K2HgGeSe4 (space group I-42m) was studied in PET-OMat-S+D3(BJ) (machine-learned potential), where its Hill-averaged shear modulus GH equals 12.58 GPa, its VRH Young's modulus equals 32.22 GPa, its elastic constant C11 equals 40.77 GPa, its elastic constant C12 equals 15.10 GPa, its elastic constant C13 equals 10.83 GPa and its elastic constant C33 equals 69.40 GPa.
TaCoCuAl (space group F-43m) was studied in DFT-PBEsol, where its Hill-averaged shear modulus GH equals 59.39 GPa, its VRH Young's modulus equals 162.4 GPa, its elastic constant C11 equals 241.5 GPa, its elastic constant C12 equals 184.8 GPa, its elastic constant C44 equals 96.94 GPa and its VRH Poisson's ratio equals 0.367.
SrRuSi3 (space group I4mm) was studied in PET-OMAD-S (machine-learned potential), where its Hill-averaged shear modulus GH equals 40.05 GPa, its VRH Young's modulus equals 106.1 GPa, its elastic constant C11 equals 128.5 GPa, its elastic constant C12 equals 80.41 GPa, its elastic constant C13 equals 82.59 GPa and its elastic constant C33 equals 167.6 GPa.
Within PET-OMAD-S (machine-learned potential), GaAl3AsP2Bi (space group Cm) is found to have a Hill-averaged shear modulus GH of 31.54 GPa, a VRH Young's modulus of 81.33 GPa, a max. Γ phonon freq. (computed cell) of 389.8 cm⁻¹, an excess enthalpy over a mechanical mixture of R3m GaAl3P3Bi and R3m GaAl3As3Bi of 2.119 meV per atom, a VRH Poisson's ratio of 0.289 and an aggregate compressional wave velocity VP of 4.918 km/s.
InCuGa2O4 (space group P-6m2) was studied in DFT-PBEsol, where its Hill-averaged shear modulus GH equals 65.04 GPa, its VRH Young's modulus equals 170.6 GPa, its elastic constant C11 equals 242.3 GPa, its elastic constant C12 equals 92.44 GPa, its elastic constant C13 equals 73.76 GPa and its elastic constant C33 equals 420.8 GPa.
Within MACE-MPA-0 (machine-learned potential), La2FeGe4 (space group Amm2) is found to have a Hill-averaged shear modulus GH of 39.90 GPa, a VRH Young's modulus of 100.1 GPa, a VRH Poisson's ratio of 0.254, an aggregate compressional wave velocity VP of 4.252 km/s, a transverse sound velocity vt of the polycrystalline aggregate of 2.441 km/s and a Debye temperature from elastic constants of 287.6 K.
Zr6AlGaN2 (space group Amm2) was studied in MACE-MPA-0 (machine-learned potential), where its Hill-averaged shear modulus GH equals 75.68 GPa, its VRH Young's modulus equals 192.5 GPa, its max. Γ phonon freq. (computed cell) equals 434.7 cm⁻¹, its excess enthalpy over a mechanical mixture of Cmcm Zr3AlN and Cmcm Zr3GaN equals 1.441 meV per atom, its VRH Poisson's ratio equals 0.272 and its aggregate compressional wave velocity VP equals 6.096 km/s.
Within DFT-PBEsol, CaZrAs2O8 (space group C2/m) is found to have a Hill-averaged shear modulus GH of 36.12 GPa, a VRH Young's modulus of 89.09 GPa, a max. Γ phonon freq. (computed cell) of 924.9 cm⁻¹, a VRH Poisson's ratio of 0.233, an aggregate compressional wave velocity VP of 5.109 km/s and a transverse sound velocity vt of the polycrystalline aggregate of 3.013 km/s.
Ti6MoCo5 (space group Immm) was studied in DFT (r2SCAN) (remark: doubtful), where its Hill-averaged shear modulus GH equals 86.49 GPa, its VRH Young's modulus equals 219.8 GPa, its VRH Poisson's ratio equals 0.271, its aggregate compressional wave velocity VP equals 6.333 km/s, its transverse sound velocity vt of the polycrystalline aggregate equals 3.551 km/s and its Debye temperature from elastic constants equals 492.0 K.
GaIn5P3Sb3 (space group Pmm2) was studied in DFT-PBEsol, where its Hill-averaged shear modulus GH equals 27.22 GPa, its VRH Young's modulus equals 69.93 GPa, its max. Γ phonon freq. (computed cell) equals 319.5 cm⁻¹, its VRH Poisson's ratio equals 0.285, its empirically estimated Vickers hardness equals 4.110 GPa and its aggregate compressional wave velocity VP equals 4.130 km/s.
Within PET-MAD-S 1.6 (machine-learned potential), BaSrPtSi (space group R3m) is found to have a Hill-averaged shear modulus GH of 7.75 GPa, a VRH Young's modulus of 20.64 GPa, an elastic constant C11 of 62.56 GPa, an elastic constant C12 of 23.57 GPa, an elastic constant C13 of 2.32 GPa and an elastic constant C33 of 27.22 GPa.
Within PET-OMat-S (machine-learned potential), Co4PdPt4Ni4 (space group I4/m) is found to have a Hill-averaged shear modulus GH of 82.31 GPa, a VRH Young's modulus of 215.1 GPa, an elastic constant C11 of 266.2 GPa, an elastic constant C12 of 139.0 GPa, an elastic constant C13 of 151.6 GPa and an elastic constant C33 of 250.7 GPa.
Within SevenNet-0 (machine-learned potential), Hf2CrB6 (space group P6/mmm) is found to have a Hill-averaged shear modulus GH of 94.48 GPa, a VRH Young's modulus of 243.0 GPa, an elastic constant C11 of 343.7 GPa, an elastic constant C12 of 134.9 GPa, an elastic constant C13 of 110.3 GPa and an elastic constant C33 of 308.4 GPa.
Within DFT-PBEsol, Cu2Al2Se3Te (space group C2) is found to have a Hill-averaged shear modulus GH of 28.37 GPa, a VRH Young's modulus of 74.80 GPa and a VRH Poisson's ratio of 0.318.
Within SevenNet-0 (machine-learned potential), Ca3Zn11 (space group Immm) is found to have a Hill-averaged shear modulus GH of 13.44 GPa, a VRH Young's modulus of 37.07 GPa, a VRH Poisson's ratio of 0.379, an aggregate compressional wave velocity VP of 3.628 km/s, a transverse sound velocity vt of the polycrystalline aggregate of 1.599 km/s and a Debye temperature from elastic constants of 201.6 K.
Ba2AuCu (space group R3m) was studied in SevenNet-0 (machine-learned potential), where its Hill-averaged shear modulus GH equals 8.71 GPa, its VRH Young's modulus equals 23.52 GPa, its elastic constant C11 equals 38.99 GPa, its elastic constant C12 equals 25.44 GPa, its elastic constant C13 equals 16.53 GPa and its elastic constant C33 equals 42.14 GPa.
Fe12CoNiPt2 (space group I4/mmm) was studied in PET-OMat-S (machine-learned potential), where its Hill-averaged shear modulus GH equals 60.15 GPa, its VRH Young's modulus equals 160.7 GPa, its max. Γ phonon freq. (computed cell) equals 278.2 cm⁻¹, its VRH Poisson's ratio equals 0.336, its aggregate compressional wave velocity VP equals 4.961 km/s and its transverse sound velocity vt of the polycrystalline aggregate equals 2.465 km/s.
NiAu3As8 (space group R-3) was studied in MACE-MPA-0 (machine-learned potential), where its Hill-averaged shear modulus GH equals 36.19 GPa, its VRH Young's modulus equals 95.91 GPa, its elastic constant C11 equals 143.2 GPa, its elastic constant C12 equals 70.23 GPa, its elastic constant C13 equals 68.14 GPa and its elastic constant C33 equals 125.4 GPa.
Within PET-MAD-S 1.6+D3(BJ) (machine-learned potential), ordered Al0.25In0.5Ga0.25Se0.5S0.5 (space group Cm) is found to have a Hill-averaged shear modulus GH of 17.39 GPa, a VRH Young's modulus of 43.44 GPa, a max. Γ phonon freq. (computed cell) of 392.6 cm⁻¹ and a VRH Poisson's ratio of 0.249.
Within SevenNet-l3i5 (machine-learned potential), CrIr5 (space group P-62m) is found to have a Hill-averaged shear modulus GH of 102.7 GPa, a VRH Young's modulus of 278.8 GPa, an elastic constant C11 of 476.4 GPa, an elastic constant C12 of 277.4 GPa, an elastic constant C13 of 236.3 GPa and an elastic constant C33 of 496.8 GPa.
Within PET-OMat-S (machine-learned potential), Mg2ScCu (space group I4/mmm) is found to have a Hill-averaged shear modulus GH of 26.50 GPa, a VRH Young's modulus of 68.24 GPa, an elastic constant C11 of 84.84 GPa, an elastic constant C12 of 36.92 GPa, an elastic constant C13 of 43.68 GPa and an elastic constant C33 of 65.13 GPa.
Sr2PAt (space group R-3m) was studied in PET-MAD-S 1.6 (machine-learned potential), where its Hill-averaged shear modulus GH equals 15.53 GPa, its VRH Young's modulus equals 38.82 GPa, its VRH Poisson's ratio equals 0.250, its aggregate compressional wave velocity VP equals 3.148 km/s, its transverse sound velocity vt of the polycrystalline aggregate equals 1.818 km/s and its Debye temperature from elastic constants equals 180.7 K.
Li2CdSiSe4 (space group I-42m) was studied in DFT-PBEsol, where its Hill-averaged shear modulus GH equals 14.63 GPa, its VRH Young's modulus equals 38.90 GPa, its elastic constant C11 equals 56.70 GPa, its elastic constant C12 equals 38.28 GPa, its elastic constant C13 equals 28.87 GPa and its elastic constant C33 equals 44.23 GPa.
Rh2ZnB (space group Cmcm) was studied in PET-OMat-S (machine-learned potential), where its Hill-averaged shear modulus GH equals 80.91 GPa, its VRH Young's modulus equals 213.2 GPa, its VRH Poisson's ratio equals 0.318, its aggregate compressional wave velocity VP equals 5.611 km/s, its transverse sound velocity vt of the polycrystalline aggregate equals 2.900 km/s and its Debye temperature from elastic constants equals 420.2 K.
CaHgO2 (space group C2/m) was studied in DFT (r2SCAN), where its Hill-averaged shear modulus GH equals 16.92 GPa, its VRH Young's modulus equals 47.29 GPa, its VRH Poisson's ratio equals 0.398, its aggregate compressional wave velocity VP equals 3.893 km/s, its transverse sound velocity vt of the polycrystalline aggregate equals 1.605 km/s and its Debye temperature from elastic constants equals 209.4 K.
Sc2ZrN2 (space group R-3m) was studied in PET-OMat-S (machine-learned potential), where its Hill-averaged shear modulus GH equals 47.87 GPa, its VRH Young's modulus equals 127.4 GPa, its elastic constant C11 equals 276.1 GPa, its elastic constant C12 equals 72.29 GPa, its elastic constant C13 equals 50.84 GPa and its elastic constant C33 equals 235.7 GPa.
Ta4TiWMo10 (space group Cmmm) was studied in EAM (force field), where its Hill-averaged shear modulus GH equals 101.6 GPa, its VRH Young's modulus equals 267.0 GPa, its max. Γ phonon freq. (computed cell) equals 286.2 cm⁻¹, its excess enthalpy over a mechanical mixture of I4/mmm Ta2TiMo5 and I4/mmm Ta2WMo5 equals -2.294 meV per atom, its VRH Poisson's ratio equals 0.314 and its aggregate compressional wave velocity VP equals 5.536 km/s.
Cu2TlAlS4 (space group I-4) was studied in DFT-PBEsol, where its Hill-averaged shear modulus GH equals 27.48 GPa, its VRH Young's modulus equals 73.63 GPa, its elastic constant C11 equals 99.61 GPa, its elastic constant C12 equals 64.79 GPa, its elastic constant C13 equals 65.70 GPa and its elastic constant C33 equals 97.87 GPa.
Within MACE-MPA-0 (machine-learned potential), YSc5Ni2Zn4 (space group C2/m) is found to have a Hill-averaged shear modulus GH of 39.99 GPa, a VRH Young's modulus of 101.6 GPa, a max. Γ phonon freq. (computed cell) of 188.7 cm⁻¹, an excess enthalpy over a mechanical mixture of Cmmm Sc3NiZn2 and Cmmm Y3NiZn2 of 12.37 meV per atom, a VRH Poisson's ratio of 0.270 and an aggregate compressional wave velocity VP of 4.928 km/s.
Within PET-MAD-S 1.6 (machine-learned potential), Pt3AgGa2 (space group P4/mmm) is found to have a Hill-averaged shear modulus GH of 41.31 GPa, a VRH Young's modulus of 113.8 GPa, an elastic constant C11 of 221.4 GPa, an elastic constant C12 of 121.3 GPa, an elastic constant C13 of 127.8 GPa and an elastic constant C33 of 197.6 GPa.
Li2TlAsS4 (space group I-42m) was studied in PET-MAD-S 1.6 (machine-learned potential), where its Hill-averaged shear modulus GH equals 13.89 GPa, its VRH Young's modulus equals 36.25 GPa, its elastic constant C11 equals 56.19 GPa, its elastic constant C12 equals 29.83 GPa, its elastic constant C13 equals 20.13 GPa and its elastic constant C33 equals 36.83 GPa.
Hf2ZrIrN (space group Cmcm) was studied in PET-OMat-S (machine-learned potential), where its Hill-averaged shear modulus GH equals 77.95 GPa, its VRH Young's modulus equals 203.4 GPa, its VRH Poisson's ratio equals 0.305, its aggregate compressional wave velocity VP equals 4.609 km/s, its transverse sound velocity vt of the polycrystalline aggregate equals 2.442 km/s and its Debye temperature from elastic constants equals 318.4 K.